amorphous InGaZnO4, O atom (bonded to 1 In and 2 Ga; 3.93 Å from the defect) at an O vacancy holding two H (charge +2; as one H on metal and a hydroxyl; the missing O was bonded to 2 In and 1 Zn; nearest metals In at 2.0 Å, In at 2.3 Å, Zn at 2.7 Å, Ga at 3.4 Å and Ga at 3.6 Å) | HSE06 on r2SCAN geometries (remark: such values missed their lab check; a learned potential made the glass; the structure isn't a minimum in HSE06) | quadrupole coupling C_Q of ¹⁷O: 4.37 MHz
RuO(OH) adsorption on Ru/Si-terminated CsCl-type RuSi(110) | rev-vdW-DF2 | shortest bond from adsorbate Ru to surface Si: 2.33 Å | shortest bond from adsorbate Ru to surface Ru: 2.72 Å | shortest bond from adsorbate O to surface Ru: 2.02 Å | longest Ru-O bond length within the adsorbate: 2.02 Å | O-H bond length within the adsorbate: 0.98 Å
antiparallel (AP) bilayer PtS2 at 50% of the sliding displacement from AbC/AcB to AbC/BaC, 8 GPa pressure applied perpendicular to the layers, first letter is the lowest site, anion sites in capitals | rev-vdW-DF2 (remark: not checked against measurements; sensitive to the choice of valence shells) | energy (enthalpy) relative to AbC AcB stacking: 82.65 meV per unit cell | interlayer spacing between the facing atomic planes: 2.364 Å
4H-SiC (P63mc), interstitial Ta, 4H polytype, charge -1, atom: C with 4 Si at 1.86 to 2.03 Å and 1 Ta at 2.37 Å, 2.4 Å from the defect | HSE06 ΔSCF on r2SCAN geometries (remark: such values missed their lab check) | core-level C 1s binding-energy shift (relative to the same site in the perfect crystal): -0.07 eV | core-level C 1s binding-energy shift (relative to the mean over C's sites in the perfect crystal): -0.04 eV